First-principles data

* BeSbBr$_{4}$ [P$\bar{4}$2c]: r²SCAN+rVV10 ΔE$_{f}$ -0.8 eV/atom
* Mg$_{2}$NiH$_{4}$ (dimagnesium nickel tetrahydride) [I$\bar{4}$2m]: r²SCAN+rVV10 ΔE$_{f}$ -0.3 eV/atom
* Sr$_{2}$AgPBr$_{2}$ [P6$_{3}$/mmc]: DFT (r2SCAN) ΔE$_{f}$ -1.6 eV/atom
* Sr$_{2}$Hg [Pnma]: DFT (r2SCAN) ΔE$_{f}$ -0.4 eV/atom